Calculated properties

r²SCAN+rVV10 gives the reaction Mo(CO)6 → Mo(CO)5* + CO on noncrystalline SiO2 with a surface Si-CH3 concentration of 4.1 per nm² (cell footprint 1.45 nm²) (remark: this method missed its lab check on barriers; may include the release of crowding strain; one patch of a glass that a learned potential made; the slab may have a lower form) an activation barrier (from the adsorbed state) of 1.37 eV and a transition-state energy (relative to the separated reactants) of 0.81 eV. rev-vdW-DF2//r²SCAN+rVV10 predicts that the etch step (*Ge)2Ge(OH)2 + H2O(g) + H2O(g) → (*Ge)Ge(OH)3 + *GeH + H2O(g) (H2O breaking the Ge-Ge back bond, with a second H2O as the proton's relay; once the site has reacted with 1 H2O) on Si0.5Ge0.5(100)-(2×1), with one H on each dimer atom (1.22 nm² cell) (remark: r2SCAN+rVV10 missed its lab check on barriers; a lower path may exist; one random arrangement of the alloy) has an activation barrier (from the adsorbed state) of 2.15 eV, a transition-state energy (relative to the separated reactants) of 1.16 eV and a reverse barrier (from the adsorbed products) of 1.26 eV. HSE06-D3(BJ)//r²SCAN+rVV10 gives the reaction N-H* + Ru(PhEt)(Et-chd) → N-Ru(Et-chd)(PhEt·H)* (Ru(PhEt)(Et-chd) = (1-ethyl-1,4-cyclohexadiene)(ethylbenzene)ruthenium) at a full inhibitor layer of acetic acid (bound by AcOH + NH2* → C2H3O2* + NH3; 4.3 per nm²) on amorphous Si3N4 with 4.3 NH2 and 4.3 NH per nm² (1.16 nm² cell) (remark: not checked against measurements; crowded by its periodic images; its edge-sharing tetrahedra may be unusually reactive; one patch of a glass that a learned potential made; the slab has a lower form) an activation barrier (from the adsorbed state) of 3.58 eV. HSE06-D3(BJ)//r²SCAN+rVV10 with a ωB97M-V cluster correction gives the etch step (*Si)2(*SiH)SiH + CF2(g) → (*Si)2SiH-CF2-*SiH (CF2 inserting into the Si-Si dimer bond) on Si(100)-(2×1) passivated with one H per dimer atom (two per dimer) (simulation cell with a 1.18 nm² cross-section parallel to the surface) (remark: r2SCAN+rVV10 missed its lab check on barriers) an activation barrier (from the adsorbed state) of 0.85 eV, a transition-state energy (relative to the separated reactants) of 0.69 eV, a reverse barrier of 3.05 eV and an overall barrier (largest rise from any state to a later one) of 0.85 eV.